Simulation summary

A Bi dopant on a Ge site (Bi_Ge) (site 1 of 2) in GeS2 (space group No. 43) (1-in-12 replacement) was studied in WC (remark: doubtful: it includes the strain energy of another functional's geometry), where its ΔE_sub equals 1.45 eV.